Simulation summary

hybrid DFT (HSE06) predicts that CdI2-type VI2 has a calculated band gap of 3.72 eV.
r2SCAN+rVV10 gives francisite-type BiCu3O2(SeO3)2Br a bulk modulus of 70 GPa.
DFT (r2SCAN) gives Sc4Rh2PtZn (No. 166) a states at the Fermi level per eV per atom of its element (Sc 3d) of 0.37, a states at the Fermi level per eV per atom of its element (Rh 4d) of 0.38, a states at the Fermi level per eV per atom of its element (Pt 5d) of 0.18 and a states at the Fermi level per eV per atom of its element (Zn 3d) of 0.008.
DFT (r2SCAN) gives Nb5CrRu4 (No. 123) a magnetisation of 0.039 T and a spin polarisation at Fermi level of -13 %.
r2SCAN+rVV10 gives RbGe2Br5 (No. 63) a band centre from the valence band top (filled shells, Br 4p) of -2.57 eV.
r2SCAN+rVV10 gives FeTa4Se4 (Pbam) a net spin moment (with spin-orbit coupling) of 0.72 μB per formula unit.
DFT (r2SCAN) gives CaNi4In6 (I-42m) a reflectance (450 nm) of 58 %, a reflectance (550 nm) of 57 %, a reflectance (633 nm) of 56 % and a reflectance (650 nm) of 56 %.
DFT (r2SCAN) gives LaAu (No. 62) a bulk modulus of 72 GPa.